First-principles data

amorphous InGaZnO₄ (a-InGaZnO₄), O atom (of a hydroxyl; neighbours Ga at 2.09 Å (which has 5 O), In at 2.11 Å (5 O), Zn at 2.23 Å (5 O); H at 0.991 Å; 0.99 Å from the defect) at interstitial H (charge +1; as a hydroxyl; nearest metals In at 2.5 Å, Ga at 2.6 Å, Ga at 2.7 Å, Zn at 2.7 Å and In at 3.0 Å) by r2SCAN with half a core hole (remark: such values missed their lab check; a learned potential made the glass) => O K-edge XANES onset shift (same atom, with defect minus without) 1.85 eV, O K-edge absorption centroid shift relative to the same atom without the defect 1.28 eV